{"formula": "Tl3TaS4", "sg": "I-43m", "xc": "DFT-LDA", "lowest optical phonon frequency at Γ (imaginary shown as negative) [cm-1]": 31.15}
{"formula": "La₅Au", "sg": "P4/mmm, #123", "xc": "BEEF-vdW", "density of states within about 0.4 eV of the Fermi energy [states/eV per atom]": 1.583}
{"formula": "Cd₂OTe", "sg": "I4̄2d, #122", "xc": "HSE", "enthalpy of formation [eV per atom]": -0.71}
{"formula": "Ti₃CN₂", "sg": "Cm, #8", "xc": "PET-OMAD-S (machine-learned potential)", "remark": "without LO-TO splitting", "highest phonon wavenumber at q = 0 (without LO–TO splitting) [cm-1]": 634}
{"formula": "ScAlN₂", "sg": "P4̄m2, #115", "xc": "GGA-PBEsol", "remark": "without LO-TO splitting", "highest phonon wavenumber at q = 0 (without LO–TO splitting) [cm-1]": 653}
{"formula": "Hg₃ZnSe₃Te", "sg": "Pm, #6", "xc": "GGA-PBEsol", "enthalpy of formation [eV per atom]": -0.27}
{"formula": "Y₂AgGa", "sg": "Amm2, #38", "xc": "r²SCAN", "enthalpy of formation [eV per atom]": -0.52}
{"formula": "Hf₂TiN₃", "sg": "Immm, #71", "xc": "SG4", "volume [A^3/atom]": 10.7}
{"formula": "Cu3Au-type HfPt₃", "xc": "PET-OMat-S (machine-learned potential)", "remark": "without LO-TO splitting", "highest phonon wavenumber at q = 0 (without LO–TO splitting) [cm-1]": 160}
{"formula": "TiMnAlGa", "sg": "I4/mmm, #139", "xc": "DFT-LDA", "remark": "doubtful: it includes the strain energy of another functional's geometry", "enthalpy of mixing ΔH_mix from the P4/mmm end members TiMnAl₂ and TiMnGa₂ [meV per atom]": -5.470}
{"formula": "CuAl", "sg": "P4₂/mmc, #131", "case": "on the lattice of AgAl", "xc": "HSE", "computed bandgap energy [eV]": 0.00, "experiment": "unstrained CuAl (C2/m): band gap 0 eV (metallic, no gap)"}
{"formula": "Mo₂PtRh", "sg": "Cmmm, #65", "xc": "GGA-PBEsol", "enthalpy of formation [eV per atom]": -0.26}
{"formula": "PbHg₂ZnSe₄", "sg": "Pm, #6", "xc": "HSE", "computed bandgap energy [eV]": 0.92}
{"formula": "Co₂GaAl", "sg": "Fm3̄m, #225", "xc": "SOGGA", "volume [A^3/atom]": 11.3}
{"formula": "Sr₅Ca₃N₄Se", "sg": "Cm, #8", "xc": "GGA-PBEsol", "VRH shear modulus G [GPa]": 17.34, "Young's modulus (Voigt–Reuss–Hill average) [GPa]": 46.03, "max. Γ phonon freq. (computed cell) [cm-1]": 445.8, "polycrystalline Poisson's ratio ν (Hill average)": 0.327, "longitudinal wave speed c_L in a polycrystal [km s⁻¹]": 4.353, "transverse acoustic velocity v_T in polycrystalline form [km s⁻¹]": 2.206}
{"formula": "Ti₆C", "sg": "Cmmm, #65", "case": "on the lattice of Ti6O", "xc": "r²SCAN", "electron-phonon resistivity at 300 K [μΩ cm]": 64.4}
{"formula": "Ca₂SeTe", "sg": "R3̄m, #166", "xc": "DD-RSH-CAM", "computed bandgap energy [eV]": 2.84}
{"formula": "CdZn₃S₂Se₂", "sg": "P3m1, #156", "xc": "Stillinger-Weber (force field)", "volume [A^3/atom]": 22.5}
{"formula": "MgHg3S4", "sg": "P3m1", "xc": "r²SCAN", "computed bandgap energy [eV]": 0.43}
{"formula": "Ba₂Mg₂SiGe", "sg": "Pmc2₁, #26", "xc": "PBE0", "volume [A^3/atom]": 28.0}
{"formula": "TiNbGaAl", "sg": "Pmmm, #47", "xc": "AM05", "density of states within about 0.2 eV of the Fermi energy [states/eV per atom]": 0.575, "average Fermi velocity [10⁵ m/s]": 4.704}
{"formula": "SrBi₂SnO₆", "sg": "R3, #146", "xc": "r²SCAN", "static dielectric constant κ": 37.1}
{"formula": "VSe₂ (vanadium(IV) selenide)", "sg": "P6₃mc, #186", "xc": "rVV10", "enthalpy of formation [eV per atom]": -0.63}
{"formula": "Pb₄MgSe₂Te₃", "sg": "R3m, #160", "xc": "r²SCAN", "remark": "without LO-TO splitting", "highest phonon wavenumber at q = 0 (without LO–TO splitting) [cm-1]": 210}